Crystal & Space group & Method & Remark & Highest zone-center phonon frequency [cm-1] \\
\hline
LaYCN$_2$O$_2$ & #156 & HISS+SOC & without LO-TO splitting & 2196 \\